Simulation summary

formula, space group, functional, remark, result
anti-B-sesquioxide-type Mg₃N₂, -, mBJ, doubtful, hole mass (harmonic mean over directions) 0.774 m_e
HfN, F-43m, vdW-DF-cx, doubtful, mean Fermi velocity 7.444 10⁵ m/s